TaI$_3$Br [C2/m, no. 12] was studied in SCAN, where its calculated band gap equals 0.5 eV.

Within DFT (PBEsol), Fr$_3$KBr$_4$ [Cmmm, no. 65] is found to have a calculated band gap of 3.7 eV.